First-principles data

* free pair of neutral iron and tungsten atoms, lowest electronic state found, head-on collision, vs. center-of-mass energy: scalar-relativistic MP2 (remark: not checked against measurements) distance of closest approach (at 300 eV) 0.838 Å, distance of closest approach (at 1000 eV) 0.637 Å, distance of closest approach (at 3000 eV) 0.4624 Å